DFT results

compound & space group & case & theory & result \\
\hline
EuHgPb & P6$_{3}$mc, #186 & (10$\bar{1}$0) surface plane, slab thickness = 8.6 Å & DFT-PBEsol & net magnetic moment μ 2.38 μB per atom \\
NbRh$_{2}$Pt & P4/mmm, #123 & vanadium on the Nb site, 1 in every 8 substituted & DFT-r2SCAN & N(E) within ~0.4 eV of E$_{F}$ 0.623 states/eV per atom \\
In$_{2}$AlPAs$_{2}$ & I$\bar{4}$m2, #119 & (100) surface plane, slab thickness = 4.2 Å & PET-OMAD-S (machine-learned potential) & surface energy 0.57 J/m^2 \\
Sc2SbBi & Pbcm & (010) surface, 7.2 Å film & DFT-PBEsol & surface energy 0.91 J/m^2 \\